| crystal | space group | system | theory | remark | work function [eV] |
|---|---|---|---|---|---|
| Rh2Cr(010) surface | Cmcm | film thickness 6.8 Å | HSE12s | doubtful: the cells may be in different spin or electronic states, so their differences needn't come from the stated change | 4.6 |
| AlCl3 | - | Zn_Al in a sheet, 1-in-8 replacement | r2SCAN | - | 8.1 |
| MgY2Cu2 | P4/mbm | (100) surface, 7.6 Å film | r²SCAN+SOC | - | 3.3 |
| Pt3Ti3Ge2Si(100) surface | Imm2 | film thickness 6.2 Å | WC | - | 4.0 |